Calculated properties

[HSE12s] LaRh2Pt3 (Cmmm): volume = 17.9 Å³/atom